First-principles data

[transition-state theory on HSE06-D3(BJ)//r²SCAN+rVV10] native oxide of molybdenum, modeled as amorphous MoO₃ with 4.1 OH per nm², reaction O-H* + Hf(NMe2)4 → O-Hf(NMe2)3* + HNMe2 (Hf(NMe2)4 = tetrakis(dimethylamido)hafnium) at a full inhibitor layer of bis(dimethylamino)dimethylsilane (bound by SiMe2(NMe2)2 + H* → SiC4H12N* + C2H7N; 2.0 per nm²), less one molecule per cell,, lateral cell area 1.46 nm², under 10 Pa of gas (remark: not checked against measurements; from a constrained structure, not a true saddle; its electronic state is in doubt; one patch of a glass that a learned potential made; with estimated vibrations): Arrhenius activation energy of the reaction from the adsorbed state at 250 °C = 0.48 eV, log10 of the rate constant from the adsorbed state in s⁻¹ at 250 °C = 9.0, log10 of the backward rate constant (s⁻¹) at 250 °C = 0.3, lg of the reactive collision probability at the surface at 250 °C = 0.0
[ωB97M-V//r²SCAN+rVV10] dimerized Si(100)-(2×1) surface saturated with one Cl atom per dimer atom, reaction Cl* + Si3H8 → SiH3* + SiH2(SiH3)Cl, supercell area of 1.18 nm² (remark: r2SCAN+rVV10 missed its lab check on barriers; a higher saddle may lie on the way; a lower path may exist; other bonds change too; the saddle covers only part of the step): ETS − EIS, with the adsorbed state as initial state (IS) = 1.49 eV, saddle-point energy relative to the isolated reactants = 1.12 eV
[transition-state theory on rev-vdW-DF2//r²SCAN+rVV10] amorphous WO3 with 4.1 OH per nm² (a model of tungsten's native oxide), carrying the product of O-H* + RuCpEt(CO)2 → O-Ru(C5H5)(CO)2* + C2H6, reaction Ru(C5H5)(CO)2* + H2 → RuH(C5H5)(CO)2* + H* (with that H on an atom that held the fragment, and then RuC7H6O2 leaves to the gas), lateral cell area 1.46 nm², under 10 Pa of gas (remark: not checked against measurements; an upper limit; one patch of a glass that a learned potential made; the precursor's own reaction is doubtful): log10 of the site-normalized net reaction rate in s⁻¹ at 150 °C, with competing channels neglected = -9.4, log10 of the site-normalized net reaction rate in s⁻¹ at 250 °C, with competing channels neglected = -6.9, log10 of the site-normalized net reaction rate in s⁻¹ at 350 °C, with competing channels neglected = -5.1, log10 of the site-normalized net reaction rate in s⁻¹ at 450 °C, with competing channels neglected = -3.8
[optB88-vdW//r²SCAN+rVV10] Si0.5Ge0.5(100)-(2×1), with one Cl on each dimer atom, reaction Cl* + PH2(tBu) → PH(tBu)* + HCl (PH2(tBu) = (tert-butyl)phosphine), 1.22 nm² cell (remark: r2SCAN+rVV10 missed its lab check on barriers; a lower, reacted state exists; one random arrangement of the alloy): ETS − EIS, with the adsorbed state as initial state (IS) = 0.75 eV
[ωB97M-V//r²SCAN+rVV10] hydroxylated (-111) surface of monoclinic HfO₂ with terminal and bridging OH coverages of 2.3 and 2.3 nm⁻², respectively, reaction Ru(tmm)(CO)3 → RuC7H6O3* (in which the surface's O-H bond parts; Ru(tmm)(CO)3 = tricarbonyl(trimethylenemethane)ruthenium) at a full inhibitor layer of (dimethylamino)trimethylsilane (bound by SiMe3(NMe2) + H* → SiC3H9* + C2H7N; 3.1 per nm²), less one molecule per cell,, supercell area of 1.31 nm² (remark: not checked against measurements; the reference layer relaxed to a lower form): saddle-point energy relative to the isolated reactants = 0.33 eV, ETS − EIS, with the adsorbed state as initial state (IS) = 1.04 eV, transition-state energy difference between the inhibited and uninhibited surfaces (inhibited − uninhibited, each at its best site) = 0.43 eV, ΔE_rxn (separated reactants → adsorbed products) = -0.57 eV
[transition-state theory on rev-vdW-DF2//r²SCAN+rVV10] bare tetragonal W2N(001), of the β-Mo2N type, tetrakis(dimethylamido)hafnium adsorbed, 1.46 nm² cell, gas at 10 Pa (remark: not checked against measurements; its electronic state is in doubt; the slab has a lower form): common logarithm of the fraction of sites occupied by the intact molecule at equilibrium at 250 °C, disregarding reactions = 0.0
[r²SCAN+rVV10] bare TiN(100) surface, reaction MoCl5 → MoCl4* + Cl* at a full inhibitor layer of 1-octanethiol (bound by OctSH → C8H17S* + ½ H2; 5.6 per nm²), less one molecule per cell,, supercell area of 1.78 nm² (remark: not checked against measurements; other bonds change too; the inhibitors move aside, over an unknown barrier; the reference layer relaxed to a lower form): ΔE_rxn (separated reactants → adsorbed products) = -1.88 eV
[rev-vdW-DF2//r²SCAN+rVV10] amorphous SiO₂ with 4.1 × 10¹⁴ F atoms/cm², reaction Hf(NEtMe)4 → Hf(NEtMe)3* + NEtMe* (opening one of the surface's Si-O bonds; Hf(NEtMe)4 = tetrakis(ethylmethylamido)hafnium), supercell area of 1.45 nm² (remark: not checked against measurements; one patch of a glass that a learned potential made; the slab has a lower form): energy of the adsorbed products relative to the separated reactants, with surface annealing = -1.58 eV
[transition-state theory on r²SCAN+rVV10] β-Si₃N₄(0001) terminated with 6.0 Cl/nm² and 6.0 NH/nm², reaction MoCl5 → MoCl4(Cl)* + Cl* (in which the surface's Si-Cl bond parts, with what it took from the surface in brackets), lateral cell area 1.50 nm², under 10 Pa of gas (remark: this method missed its lab check on sticking probabilities): Arrhenius activation energy of the reaction from the adsorbed state at 250 °C = 1.82 eV, log10 of the first-order pre-exponential factor for reaction of the adsorbed species in s⁻¹ at 250 °C = 11.8, log10 of the rate constant from the adsorbed state in s⁻¹ at 250 °C = -5.8, log10 of the backward rate constant (s⁻¹) at 250 °C = -5.5, lg of the reactive collision probability at the surface at 250 °C = -19.8
[optB88-vdW//r²SCAN+rVV10] native oxide of Co metal (wurtzite CoO(0001) model, 5.7 bridging OH groups per nm²), reaction O-[C3H9Si]* + HfCl4 → O-HfCl3* + [C3H9Si]Cl at a full inhibitor layer of (dimethylamino)trimethylsilane (bound by SiMe3(NMe2) + H* → SiC3H9* + C2H7N; 2.8 per nm²), supercell area of 1.40 nm² (remark: not checked against measurements; this method nearly closes the oxide's gap): saddle-point energy relative to the isolated reactants = 0.90 eV, ETS − EIS, with the adsorbed state as initial state (IS) = 1.34 eV
[optB88-vdW//r²SCAN+rVV10] amorphous TiO₂ with adsorbed O-Ru(EtCp)* (OH density 4.1 per nm²) from the reaction of Ru(EtCp)(NC4H4) with O-H* that releases pyrrole (C4H4NH), reaction Ru(EtCp)* + H2 → RuH* + EtCpH, supercell area of 1.46 nm² (remark: not checked against measurements; one patch of a glass that a learned potential made): overall reaction energy, separated reactants to separated products = 1.86 eV
[rev-vdW-DF2//r²SCAN+rVV10] bare Cu(111), reaction [C6H6N]* + Si(NCO)4 → NCO* + [C6H6N]Si(NCO)3 at a full inhibitor layer of aniline (bound by aniline → C6H6N* + ½ H2; 5.4 per nm²), 1.48 nm² cell (remark: not checked against measurements; a higher saddle may lie on the way; a surface atom is drawn up, over an unknown barrier; an unconfirmed saddle): saddle-point energy relative to the isolated reactants = 1.59 eV, ETS − EIS, with the adsorbed state as initial state (IS) = 1.97 eV
[r²SCAN+rVV10] bare Mo(110), reaction MoF6 → MoF4* + F* + F* at a full inhibitor layer of acetylacetone (enol) (bound by Hacac → C5H7O2* + ½ H2; 3.3 per nm²), 1.54 nm² cell (remark: not checked against measurements; the adsorbed precursor is ionized, so this holds only at about one per cell; the inhibitors move aside, over an unknown barrier): ETS − EIS, with the adsorbed state as initial state (IS) = 0.21 eV
[transition-state theory on r²SCAN+rVV10] clean ruthenium (0001) surface, bis(cyclopentadienyl)dimethylhafnium adsorbed on a full inhibitor layer of aniline (bound by aniline → C6H6N* + ½ H2; 1.9 per nm²), supercell area of 1.57 nm² (remark: not checked against measurements; with estimated vibrations): Arrhenius activation energy for molecular desorption (250 °C) = 0.82 eV, log10 A (s⁻¹), molecular desorption, 250 °C = 17.8, log10[k_des,mol (s⁻¹)] at 150 °C = 8.0, log10[k_des,mol (s⁻¹)] at 250 °C = 9.9, log10[k_des,mol (s⁻¹)] at 350 °C = 11.1
[transition-state theory on r²SCAN+rVV10] clean cobalt (0001) surface, reaction [C2H5O]* + MoCl5 → Cl* + [C2H5O]MoCl4* at a full inhibitor layer of ethanol (bound by EtOH → C2H5O* + ½ H2; 5.4 per nm²), less one molecule per cell,, lateral cell area 1.47 nm², under 10 Pa of gas (remark: not checked against measurements; from a constrained structure, not a true saddle; the reference layer relaxed to a lower form; with estimated vibrations): Arrhenius activation energy of the reaction from the adsorbed state at 400 °C = 1.31 eV, log10 of the first-order pre-exponential factor for reaction of the adsorbed species in s⁻¹ at 400 °C = 13.2, log10 of the rate constant from the adsorbed state in s⁻¹ at 400 °C = 3.4, log10 of the backward rate constant (s⁻¹) at 400 °C = 1.6, log10 of the one-way (forward) rate per site in s⁻¹ at 400 °C, with no reverse reaction = 3.3
[transition-state theory on optB88-vdW//r²SCAN+rVV10] clean tungsten (110) surface, reaction [C6H5N]H* + MoO2(acac)2 → [C6H5N]MoO2(acac)* + Hacac (MoO2(acac)2 = bis(acetylacetonato)dioxomolybdenum) at a full inhibitor layer of aniline (bound by aniline → C6H6N* + ½ H2; 2.7 per nm²), lateral cell area 1.48 nm², under 10 Pa of gas (remark: not checked against measurements; from a constrained structure, not a true saddle; with estimated vibrations): log10 of the site-normalized net reaction rate in s⁻¹ at 150 °C, with competing channels neglected = -6.0, log10 of the site-normalized net reaction rate in s⁻¹ at 250 °C, with competing channels neglected = -2.4, log10 of the site-normalized net reaction rate in s⁻¹ at 350 °C, with competing channels neglected = 0.1
[transition-state theory on optB88-vdW//r²SCAN+rVV10] amorphous Al2O3 with 7.2 OH per nm², WOCl4 adsorbed on a full inhibitor layer of (dimethylamino)trimethylsilane (bound by SiMe3(NMe2) + H* → SiC3H9* + C2H7N; 2.7 per nm²), 1.11 nm² cell (remark: not checked against measurements; one patch of a glass that a learned potential made; the slab has a lower form; with estimated vibrations): Arrhenius activation energy for molecular desorption (400 °C) = 0.74 eV, log10[k_des,mol (s⁻¹)] at 250 °C = 9.6, log10[k_des,mol (s⁻¹)] at 400 °C = 11.2, log10[k_des,mol (s⁻¹)] at 550 °C = 12.2
[transition-state theory on rev-vdW-DF2//r²SCAN+rVV10] Cu2O(100) with 5.6 bridging OH per nm² (a model of copper's native oxide), carrying the product of O-H* + RuCpEt(CO)2 → O-RuEt(CO)2* + CpH, reaction RuEt(CO)2* + H2 → RuH(CO)2* + C2H6, 1.43 nm² cell, gas at 10 Pa (remark: not checked against measurements; a higher saddle may lie on the way; its electronic state is in doubt; the path was followed in a higher electronic state; the precursor's own reaction is doubtful): log10 of the backward rate constant (s⁻¹) at 250 °C = 4.8